DFT results

Calculations on C on O's site next to interstitial Cu in monoclinic HfO2 in P21/c with PBE0 (remark: the host may rearrange around C_O–Cu_i(+4); a level of C_O–Cu_i may be missing) yield a trap level E_t − E_v (0/4+) of 2.90 eV.
With r2SCAN with HSE06 band edges, we obtain for N on O's site in MgHgO2 in R-3m a trap level E_t − E_v (0/1+) of 1.13 eV, a trap depth E_c − E_t (0/1+) of 2.08 eV, a trap level E_t − E_v (1−/0) of 2.40 eV and a trap depth E_c − E_t (1−/0) of 0.81 eV.
With HSE06, we obtain for the cubic strontium magnesium tungstate (110) surface (terminated by 2 O over Sr2MgWO2, from the bulk band edges) an ionization potential of 7.08 eV.
Calculations on the (011) surface of BaYCuSe3 in Cmcm (ending in Cu over Se, from the bulk band edges) with HSE06 yield a conduction band minimum below the vacuum level of 3.95 eV.
Calculations on a Fe_i center in zinc-blende ZnTe (at the chemical potential limit most favorable to the defect) with r2SCAN+rVV10 with HSE06 band edges yield a ΔH_f (E_F = E_VBM + E_g/2) of 2.48 eV.
Calculations on the CuHg2AlTe4 (110) surface in Pmn21 (terminated by Al over Te, from the bulk band edges) with HSE06 yield an ionization potential of 5.19 eV.
With r2SCAN with HSE06 band edges, we obtain for a C_O center in In3PO4 in P63 (on the 2b lattice site, (x, y, z) = (1/3, 2/3, 0.19)) (remark: further charges may be stable) a trap level E_t − E_v (2−/1−) of 0.81 eV and a trap depth E_c − E_t (2−/1−) of 0.37 eV.
With r2SCAN with HSE06 band edges, we obtain for interstitial H in KAuS5 in Ibam a trap level E_t − E_v (0/1+) of 0.93 eV, a trap depth E_c − E_t (0/1+) of 1.69 eV, a trap level E_t − E_v (1−/0) of 1.36 eV and a trap depth E_c − E_t (1−/0) of 1.26 eV.